First-principles data

[r²SCANh] Sr8Pt8Te7SeO48 in P312: computed energy gap including spin-orbit interaction = 3.56 eV, calculated density = 6.60 g/cm3, E_hull (compound itself excluded from the hull) = 14 meV/atom
[r²SCAN+U] BaMn23F48 in #1: computed energy gap including spin-orbit interaction = 3.63 eV
[DFT-HSE06] AgCu3Ga4Te8 in #1: computed energy gap including spin-orbit interaction = 1.07 eV
[DFT-HSE06] La24ZrTi11O60 in #6: computed energy gap including spin-orbit interaction = 5.13 eV
[r²SCANh] NaAg7Al8O16 in #1: computed energy gap including spin-orbit interaction = 2.27 eV, calculated density = 5.14 g/cm3, E_hull (compound itself excluded from the hull) = 59 meV/atom
[DFT-HSE06] InGa7As8 in #216: computed energy gap including spin-orbit interaction = 0.88 eV, calculated density = 5.28 g/cm3, E_hull (compound itself excluded from the hull) = 13 meV/atom
[DFT-HSE06] Bi16O25 in #121: computed energy gap including spin-orbit interaction = 0.56 eV
[r²SCANh] Sr7CaBi12O38 in #146: computed energy gap including spin-orbit interaction = 1.57 eV, calculated density = 6.90 g/cm3, E_hull (compound itself excluded from the hull) = 76 meV/atom
[r²SCANh] Al32Ge15SiS16 in P-4: computed energy gap including spin-orbit interaction = 1.90 eV, calculated density = 2.97 g/cm3, E_hull (compound itself excluded from the hull) = 43 meV/atom
[r²SCANh] Sr16GaRh7Ta8O48 in #87: computed energy gap including spin-orbit interaction = 2.58 eV, calculated density = 7.38 g/cm3, E_hull (compound itself excluded from the hull) = 0 meV/atom
[r²SCANh] Sr24ZrGe7O40 in #44: computed energy gap including spin-orbit interaction = 4.28 eV, calculated density = 5.17 g/cm3, E_hull (compound itself excluded from the hull) = 53 meV/atom
[DFT-HSE06] Lu16NbV15O64 in #119: computed energy gap including spin-orbit interaction = 4.53 eV